According to r²SCAN+DMFT at 600 K with a fixed double counting, paramagnetic, Ni<sub>6</sub>GaSi in P4/mmm has an energy gap from paramagnetic DMFT of 0.0 eV, a DMFT mass enhancement of 1.50, a linear specific-heat coefficient γ (DMFT, per f.u.) of 26.7 mJ/(mol K²), a maximum root-mean-square z component of the instantaneous local moment in DMFT of 1.00 μ_B and a max. long-lived local moment m<sub>z</sub> (DMFT, PM phase) of 0.10 μ_B.
At the r²SCAN+DMFT at 600 K with J = 0 eV and a fixed double counting, paramagnetic level, HfNbC<sub>2</sub> in R-3m (j: 0.0, double counting: fixed, bands: r2scan, kelvin: 600) shows an energy gap from paramagnetic DMFT of 0.0 eV, a DMFT mass enhancement of 1.04, a linear specific-heat coefficient γ (DMFT, per f.u.) of 2.9 mJ/(mol K²), a max. long-lived local moment m<sub>z</sub> (DMFT, PM phase) of 0.06 μ_B and a maximum root-mean-square z component of the instantaneous local moment in DMFT of 1.575 μ_B.
According to PBEsol+DMFT at 600 K with a fixed double counting, paramagnetic, Mn<sub>2</sub>Co<sub>3</sub>Si in Cmmm has an energy gap from paramagnetic DMFT of 0.0 eV, a maximum root-mean-square z component of the instantaneous local moment in DMFT of 3.66 μ_B and a max. long-lived local moment m<sub>z</sub> (DMFT, PM phase) of 3.48 μ_B.
At the r²SCAN+DMFT at 600 K with a fixed double counting, paramagnetic level, Pt3Te2 in R32 shows an energy gap from paramagnetic DMFT of 0.0 eV, a DMFT mass enhancement of 1.05, a linear specific-heat coefficient γ (DMFT, per f.u.) of 3.9 mJ/(mol K²) and an instantaneous local moment (DFT+DMFT) of 0.880 μ_B.